Calculated properties

Ca3In6BiSb2 (calcium indium bismuth antimonide) [C2/m] / r2SCAN / average nearest-neighbor distance around Bi (CN = 12): 3.402 Å / average nearest-neighbor distance around Sb (CN = 12): 3.385 Å